Computed values

Q: What does DFT (r2SCAN) give for Au<sub>5</sub>Mn in C2/m?
A: The average distance from the Mn site to its 12 nearest neighbors is 2.882 Å.